[PBEsol] NiSi₂ (nickel disilicide) (Fm3̄m, #225), (V(Si)–Nᵢ) defect complex, in a hole beside the vacant site (remark: not checked against measurements; the real crystal may never be dilute in its defects): formation energy relative to that of off-center N on Si's site = -0.21 eV, formation energy relative to that of N's most stable site (extreme Ni-rich limit, where a native defect costs no energy) = 0.27 eV, formation energy relative to that of N's most stable site (extreme Si-rich limit, where a native defect costs no energy) = 2.13 eV, formation energy relative to that of N's most stable site (chemical potentials midway between their two extremes) = 1.06 eV